compound	symmetry	system	theory	remark	result
Sb-doped 3C-SiC (F-43m) with 6.25% of the Si sites substituted (3.0×10²¹ cm⁻³)	-	without spin-orbit coupling, periodic arrangement of neutral dopant atoms, undoped bulk r2SCAN cell dimensions	TASK on r2SCAN geometries	not checked against measurements	number of free electrons per dopant atom 1
amorphous HfO₂ with 6.7×10¹⁴ OH/cm²	-	reaction MoCl5 → MoCl4* + Cl* at a full inhibitor layer of ethanol (bound by EtOH + OH* → C2H5O* + H2O; 5.9 per nm²), 1.19 nm² of surface per supercell	HSE06-D3(BJ)//r2SCAN+rVV10	not checked against measurements; a product has no bond to the surface, and might desorb; a surface atom is drawn up, over an unknown barrier; one patch of a glass that a learned potential made	ΔEr for forming the adsorbed products from the non-interacting reactants -1.60 eV
reaction CHFI₂(g) → CHI₂(g) + F(g)	-	-	PBE0-D3(BJ)//ωB97X-D3(BJ)	not checked against measurements	bond dissociation energy (BDE) at 0 K 4.32 eV
Mg:Hf₀.₅Zr₀.₅O₂ in the antipolar Pbca phase, 6.25 cation% Mg, with compensating V_O on 3.12% of O sites	-	zero external stress, random alloy modelled by one Hf₁₅Zr₁₅Mg₂O₆₂ SQS	r2SCAN+rVV10	-	volume per cation 33.19 Å^3
a-InGaZnO (In:Ga:Zn = 3:2:1)	-	O atom (bonded to 3 Ga; 2.23 Å from the defect) at an O vacancy holding one H (charge -1; as H on metal; the missing O was bonded to 2 In and 2 Ga; nearest metals Ga at 2.0 Å, In at 2.1 Å, In at 2.2 Å, Ga at 2.2 Å and In at 3.5 Å)	LAK on r2SCAN geometries	such values missed their lab check; a learned potential made the glass; metals trap two of the electrons, and in HSE06 such forms are almost never as stable as charge +1	¹⁷O QCC (C_Q) 5.17 MHz
Ir	Fm-3m	free-standing 0.77 nm thick (100) film, 4 atomic layers, with 6.7 F atoms/nm² adsorbed in an ordered layer on the top face	PBEsol on rescaled r2SCAN geometries	not checked against measurements	adsorption energy per F atom relative to ½ F₂ (negative = bound, no ZPE) -2.72 eV
Ga–O bond cleavage in Ga(OH)₂(H₂O)-OGa(OH)₂(H₂O) (a cluster model of Ga₂O₃) by H₂PO₄⁻ in aqueous solution	-	explicit solvation by 3 further H2O, 1 mol dm⁻³ etchant, mechanism in which the metal first coordinates the new ligand	LC-ωPBE-D3(BJ)/SMD//B3LYP-D4	this method missed its lab check; the metal has fewer neighbors than in many solids, so may react far more easily than its film; the metal may hold too few waters; ωB97M-V's barriers on metals are below measured ones; forms with a further bridge, which can be much lower, were left out	Δ‡G at 25 °C (greatest increase from the reactants or any preceding local minimum) 27.8 kJ mol⁻¹; log10(k_Eyring/s⁻¹) per bond at 25 °C with 1 mol/L etchant 7.9
hydroxylated m-ZrO₂(-111) at a bridging OH coverage of 4.5 nm⁻²	-	surface Zr atom (bonded to 6 O, and to F of the adsorbate; 1.7 Å below the adsorbate-free surface's top heavy atom; one of 3 alike) beside reacted NF3 (split into NO (with O from the slab, with no bond to the surface) and 3 × F (on Zr)), surface coverage 0.75 nm⁻²	PBEsol ΔSCF on r2SCAN+rVV10 geometries	its lab check passed, but had no case like this; other products may be lower; less sure for a transition metal in a compound	Zr 3d5/2 binding energy shift relative to the substrate peak 0.24 eV